Calculated properties

## GaN (P63mc) with Hf on 1.39% of the Ga sites (6.1×10²⁰ cm⁻³), periodic array of neutral dopants, at the undoped r2SCAN lattice, no spin-orbit coupling
TASK on r2SCAN geometries results
remark: the same calculation in HSE06 missed its lab check
optical bandgap increase with E_F raised rigidly in the undoped host bands to give the same electron count: 1.070 eV
optical effective mass m*_opt from rigidly filling the undoped host's conduction band with as many electrons: 0.363 m0
bare plasma frequency ω_p of the pristine host under rigid-band n-type doping to the same carrier density: 1.52 eV

## rutile TiO2 with 2 Ti replaced by Al and 1 oxygen vacancy in a supercell of 8 formula units, lowest arrangement found, (101) film strained 50% of the way to the lattice of RuO2, space group P1
PBEsol results
remark: not checked against measurements; the film keeps a shear from its dopants' order
film in-plane strain set through the basal cell parameter (positive in tension): -0.90 %
in-plane strain ε_c imposed through lattice constant c (tensile > 0): 2.48 %

## transition state of the gas-phase protolysis Ru(Me-amd)2(CO)2 + CH3OH → Ru(Me-amd)(CH3O)(CO)2 + HMe-amd, singlet path; HMe-amd: N,N'-dimethylacetamidine, Me-amd: N,N'-dimethylacetamidinate
ωB97X-D3(BJ) results
magnitude of ν_imag: 126 cm^-1
Σq_Hirshfeld (atoms of reactant 1): 0.07 e

## gaseous Ge(NH2), name: amidogermanium
binary-encounter-Bethe (BEB) theory on G0W0 levels//ωB97X-D3(BJ) results
remark: not checked against measurements
electron-impact total ionization cross section (TICS) at 50 eV: 7.10 Å²
electron-impact total ionization cross section (TICS) at 70 eV: 7.06 Å²
electron-impact total ionization cross section (TICS) at 100 eV: 6.55 Å²
electron-impact total ionization cross section (TICS) at 200 eV: 4.88 Å²
electron-impact total ionization cross section (TICS) at 500 eV: 2.74 Å²
electron-impact total ionization cross section (TICS) at 1000 eV: 1.63 Å²

## the reaction SiH2Cl2* → SiH2Cl* + Cl* on Si-terminated IrSi(011) (axes b < a < c) precovered with 5.1 F per nm², 1.57 nm² cell
rev-vdW-DF2 results
remark: this method missed its lab check on clean surfaces' barriers; only an estimate, as no saddle converged
reverse barrier referenced to the products adsorbed separately: 1.10 eV

## gallium mononitride (GaN), As replacing N adjacent to Be replacing Ga, charge 0, spin 1/2, about Cs symmetry, nucleus: N with 1 Be at 1.73 Å and 3 Ga at 1.95 to 1.97 Å, 2.99 Å from the atom with the most spin, mean of 2 alike
r2SCAN on HSE06 geometries results
¹⁴N nuclear quadrupole coupling constant: -0.96 MHz
net unpaired spin inside the atomic Voronoi polyhedron: 0.076 electrons

## reaction Ni(acac)2* → Ni(acac)* + acac* on Al/Ni-terminated NiAl(110) precovered with 4.9 C2H5 per nm², 1.64 nm² cell, acac: acetylacetonate
harmonic transition-state theory on RPBE//rev-vdW-DF2 results
remark: the layer rearranges into a higher form than its reference, and a lower one may exist; getting through the layer probably has a higher barrier; DFT didn't follow the whole path; may be too fast, as any rise to the separated fragments isn't counted; the reactant is unbound in this method, so this means little
log10 of the forward rate constant in s⁻¹ at 200 °C: -14.7
log10 of the forward rate constant in s⁻¹ at 300 °C: -10.1
log10 of the forward rate constant in s⁻¹ at 400 °C: -6.8

## monolayer of MoS2, then modified (S replaced by 2 O: 5.7 per nm²), recoil ejection of SO3 from the surface, kick along the outward normal to the group SO3 as a whole with ligands that it shared with its neighbours, which has 1 S-O and 1 O-Mo bonds to the surface and whose S lies 0.71 Å below the highest atom, 1.40 nm² cell at 0 K, one trajectory after a recoil of 2.007 eV
r2SCAN molecular dynamics results
remark: may be off, as the trajectory didn't conserve energy well
ΔPE at 29.04 fs: 1.08 eV
ΔPE at 74.04 fs: 0.65 eV
ΔPE at 122.04 fs: 0.30 eV
ΔPE at 179.04 fs: 0.57 eV
ΔPE at 236.04 fs: 0.81 eV